Formula, Symmetry, Method, Result
Al1 Ga2 Ti1, I4/mmm, r2SCAN, interband ε2 (3 eV) 25; interband ε2 (5 eV) 19
Ir5 Nb1 Zr6, Cmmm, r2SCAN, interband ε2 (3 eV) 15; interband ε2 (5 eV) 13
Ag2 As1 Sb1 Te4, P2/m, r2SCAN+rVV10, interband ε2 (0.5 eV) 14; interband ε2 (0.75 eV) 8.7; interband ε2 (1 eV) 23; interband ε2 (1.25 eV) 47; interband ε2 (1.5 eV) 55; interband ε2 (2 eV) 71
Ga8 Ho3 Rh3, Immm, r2SCAN, interband ε2 (3 eV) 18; interband ε2 (5 eV) 9.0
ordered BaIn0.5Ga2Al1.5, P-4m2, r2SCAN, interband ε2 (0.5 eV) 36; interband ε2 (0.75 eV) 28; interband ε2 (1 eV) 20; interband ε2 (1.25 eV) 21; interband ε2 (1.5 eV) 26; interband ε2 (2 eV) 30
Au1 Ca1 Sc1 Sn1, F-43m, r2SCAN, interband ε2 (3 eV) 14; interband ε2 (5 eV) 6.2
Ta2Ni4Zn3, P-3m1, r2SCAN, interband ε2 (0.5 eV) 62; interband ε2 (0.75 eV) 26; interband ε2 (1 eV) 24; interband ε2 (1.25 eV) 23; interband ε2 (1.5 eV) 19; interband ε2 (2 eV) 24
Y2Rh3PtGa4, P-4m2, r2SCAN, interband ε2 (3 eV) 11; interband ε2 (5 eV) 6.1
Ca2 Ga3 Ni4 Sn1, P-4m2, r2SCAN, interband ε2 (3 eV) 8.0; interband ε2 (5 eV) 6.1
CaAg6Al4, P-6m2, r2SCAN, interband ε2 (3 eV) 7.7; interband ε2 (5 eV) 4.4
Mg1 Sr3 Zn8, R3m, r2SCAN, interband ε2 (3 eV) 6.8; interband ε2 (5 eV) 3.3
In3 Mg1 Y2, Fmmm, r2SCAN, interband ε2 (0.5 eV) 42; interband ε2 (0.75 eV) 37; interband ε2 (1 eV) 26; interband ε2 (1.25 eV) 25; interband ε2 (1.5 eV) 20; interband ε2 (2 eV) 23
Cu1 Pd2 Zn1, P4/mmm, r2SCAN, interband ε2 (0.5 eV) 32; interband ε2 (0.75 eV) 28; interband ε2 (1 eV) 35; interband ε2 (1.25 eV) 32; interband ε2 (1.5 eV) 28; interband ε2 (2 eV) 17
Ca1 Ge3, I4/mmm, r2SCAN, interband ε2 (3 eV) 14; interband ε2 (5 eV) 5.9
La4 P2 Te1, R-3m, r2SCAN+rVV10, interband ε2 (3 eV) 7.1; interband ε2 (5 eV) 7.2
Cu1 P2 Ti1, P4/nmm, r2SCAN, interband ε2 (3 eV) 15; interband ε2 (5 eV) 12
P1 Pd1 Sr1, P63/mmc, r2SCAN, interband ε2 (0.5 eV) 0.22; interband ε2 (0.75 eV) 4.3; interband ε2 (1 eV) 23; interband ε2 (1.25 eV) 5.5; interband ε2 (1.5 eV) 2.9; interband ε2 (2 eV) 10
Au4 Ge1 Sr2 Zn3, P-4m2, r2SCAN, interband ε2 (0.5 eV) 89; interband ε2 (0.75 eV) 64; interband ε2 (1 eV) 44; interband ε2 (1.25 eV) 37; interband ε2 (1.5 eV) 35; interband ε2 (2 eV) 18
Bi7 C12 La21 Mn8, Fm-3m, r2SCAN, interband ε2 (3 eV) 12; interband ε2 (5 eV) 9.3
N4 Sc2 Y1 Zr1, P2/m, r2SCAN, interband ε2 (3 eV) 4.3; interband ε2 (5 eV) 5.1
P2 Pd1 Zr6, P-62m, r2SCAN, interband ε2 (3 eV) 13; interband ε2 (5 eV) 11
Ge6 Ho4 Rh7, Im-3m, r2SCAN, interband ε2 (0.5 eV) 60; interband ε2 (0.75 eV) 26; interband ε2 (1 eV) 16; interband ε2 (1.25 eV) 15; interband ε2 (1.5 eV) 21; interband ε2 (2 eV) 29
NbW7, P4/mmm, r2SCAN, interband ε2 (0.5 eV) 38; interband ε2 (0.75 eV) 24; interband ε2 (1 eV) 24; interband ε2 (1.25 eV) 29; interband ε2 (1.5 eV) 29; interband ε2 (2 eV) 24
ordered SrSnAs0.5P0.5, P4mm, r2SCAN+rVV10, interband ε2 (0.5 eV) 2.0; interband ε2 (0.75 eV) 2.2; interband ε2 (1 eV) 2.8; interband ε2 (1.25 eV) 7.9; interband ε2 (1.5 eV) 8.5; interband ε2 (2 eV) 9.9